MgHg2CoTe4 (I-42m)
functional: r²SCAN
computed smallest direct band-gap energy E$_g$,dir: 1.00 eV

LiV$_4$TlC$_{42}$S$_8$ (P1, No. 1)
functional: r²SCAN
crystal density: 2.74 g/cm3
decomposition energy ΔE$_d$ (compound minus competing phases): 25 meV/atom
cohesive energy (E$_{coh}$): 6.79 eV/atom
D(E$_F$): 0.07 per eV per atom

VMn$_3$Al$_2$C$_2$ (P6$_3$/mmc, No. 194)
functional: PBEsol
remark: the magnetic order is undecided
net magnetization: 0.0 μ_B/atom

NbMnGe (P-62m, No. 189)
functional: r²SCAN
shear elastic modulus: 90 GPa
Young's modulus E: 226 GPa

BiPtS3 (P3)
functional: r²SCAN+rVV10
mean atomic volume: 23 Å3/atom

Ba$_2$HfReN$_5$ (C2/m, No. 12)
functional: r²SCAN
crystal density: 7.48 g/cm3
decomposition energy ΔE$_d$ (compound minus competing phases): 101 meV/atom
cohesive energy (E$_{coh}$): 5.67 eV/atom

OsSbTe (P2$_1$/c, No. 14)
functional: r²SCAN+rVV10
formation enthalpy: -0.1 eV/atom

NiMnS2 (Pnnm)
functional: r²SCAN+rVV10
mean atomic volume: 15 Å3/atom

CrNb$_5$O$_6$ (P4/mmm, No. 123)
functional: PBEsol
net magnetization: 0.0 μ_B/atom

NaLiTi$_2$H$_2$F$_{12}$ (C2/c, No. 15)
functional: r²SCAN
crystal density: 2.63 g/cm3
decomposition energy ΔE$_d$ (compound minus competing phases): -6 meV/atom
cohesive energy (E$_{coh}$): 4.65 eV/atom

MnGeSi2N5 (P21/m)
functional: r²SCAN
crystal density: 4.21 g/cm3
decomposition energy ΔE$_d$ (compound minus competing phases): 51 meV/atom
cohesive energy (E$_{coh}$): 5.28 eV/atom

CoRuO$_2$(BO$_3$) (P2$_1$/c, No. 14)
functional: r²SCAN+U
computed VBM–CBM gap: 0.1 eV